DFT results

crystal	symmetry	case	method	remark	result
unsupported (001) nanosheet comprising 6 cationic layers of orthorhombic Pca21-ZrO<sub>2</sub>	-	[001] polar axis, chlorine replacing oxygen 2 for 1, 1 O replaced per 27 Å² on each face, face polarity from the unrelaxed cut	r2SCAN+rVV10	not checked against measurements; the film left that phase as it relaxed, and what it became depends on the search	mean bond length of Cl bound to 2 cations (at the polarization's positive face) 2.61 Å; mean Bader charge of Cl bound to 2 cations (at the polarization's positive face) -0.64 e; mean bond length of O bound to 2 cations (at the polarization's positive face) 1.91 Å; mean Bader charge of O bound to 2 cations (at the polarization's positive face) -1.14 e; mean bond length of O bound to 4 cations (at the polarization's positive face) 2.19 Å; mean Bader charge of O bound to 4 cations (at the polarization's positive face) -1.36 e
Si(100)-(2×1), with one H on each dimer atom	-	SnCl4 adsorbed, 1.18 nm² cell	transition-state theory on ωB97M-V//r2SCAN+rVV10	not checked against measurements	log10 of the rate constant of molecular desorption in s⁻¹ (150 °C) 11.3; log10 of the rate constant of molecular desorption in s⁻¹ (250 °C) 12.2; log10 of the rate constant of molecular desorption in s⁻¹ (350 °C) 12.8
amorphous In-Ga-Zn oxide (In:Ga:Zn = 2:1:2)	-	O atom (bonded to 1 In and 3 Zn; 3.34 Å from the defect) at an O vacancy holding one H (charge +1; as H on metal; the missing O was bonded to 2 In and 2 Zn; nearest metals Zn at 1.8 Å, Zn at 1.9 Å, In at 2.2 Å, In at 2.6 Å and Ga at 3.4 Å)	r²SCAN	not checked against measurements; a learned potential made the glass; without the cell's charged background, about 0.2 eV higher per unit of positive charge; with the core hole its sign may differ	initial-state O 1s binding-energy shift (relative to its element's mean in the defect-free film) 0.46 eV; initial-state O 1s binding-energy shift (relative to the same atom without the defect) 0.02 eV
gaseous Mo(NtBu)2Br2⁻	-	doublet, anion of: dibromobis(tert-butylimido)molybdenum	ωB97X-D3(BJ)	-	Hirshfeld charge on the Mo atom 0.54 e; least positive Hirshfeld charge on one tert-butylimido ligand -0.39 e; most positive Hirshfeld charge on one tert-butylimido ligand -0.36 e; Hirshfeld charge on each Br atom -0.40 e; Hirshfeld spin population on the Mo atom 0.83; lowest Hirshfeld spin population on one tert-butylimido ligand 0.00
Al<sub>3</sub>Ti	I4/mmm	unsupported (101) film with a thickness of 0.44 nm, made, D022 structure, 5 atomic layers, both faces Al-terminated and cut 0.87 Å above the next Al layer	PBEsol on rescaled r2SCAN geometries	not checked against measurements	excess energy over the bulk crystal (0 K, surplus atoms referred to Al metal) 0.770 eV/atom; excess energy per nominal surface area (0 K, surplus atoms referred to Al metal) 1.73 J/m²
wurtzite Al0.75Sc0.25N with Gd on 2.08% of the cation sites	-	stress-free, one quasi-random Al35Sc12GdN48 cell, uniform polarization reversal through the layered hexagonal structure	LDA	the same calculation in r2SCAN+rVV10 missed its lab check; real films switch at far lower fields	intrinsic coercive field from the path's steepest slope (forward) 13.6 MV/cm; intrinsic coercive field from the path's steepest slope (backward) 12.9 MV/cm
Nb<sub>2</sub>O<sub>5</sub> (amorphous)	-	reaction Nb-O + H2O → Nb-OH + H-O of one molecule with one Nb-O bond, one representative site, d(Nb–O) = 2 Å, ∠Nb–O–Nb = 163°, attacked Nb bound to 6 O, leaving O to 2 Nb	rev-vdW-DF2 on r2SCAN+rVV10 geometries	barely checked against measurements; a learned potential made the glass; other bonds change too; probably about 0.2 eV too low, to judge by coupled cluster on molecules; the search is unsure in glasses with a metal; includes the molecule's move from another atom, where it may react more easily; the attacked bond doesn't fully break	activation barrier (from the molecule's lowest state beside the bond) 1.28 eV
non-crystalline HfO<sub>2</sub> with 6.7 surface OH groups per square nanometer	-	reaction O-H* + Hf(NMe2)4 → O-Hf(NMe2)3* + HNMe2 (Hf(NMe2)4 = tetrakis(dimethylamido)hafnium) at a full inhibitor layer of trimethoxy(propyl)silane (bound by Si(nPr)(OMe)3 + H* → SiC5H13O2* + CH4O; 2.5 per nm²), less one molecule per cell,, 10 Pa gas pressure, 1.19 nm² cell	transition-state theory on optB88-vdW//r2SCAN+rVV10	not checked against measurements; from a constrained structure, not a true saddle; one patch of a glass that a learned potential made; the top may be a constrained point on the way into the layer; with estimated vibrations	log10 of the net rate per site in s⁻¹, ignoring competing reactions (150 °C) -3.6; log10 of the net rate per site in s⁻¹, ignoring competing reactions (250 °C) -4.4; log10 of the net rate per site in s⁻¹, ignoring competing reactions (350 °C) -4.9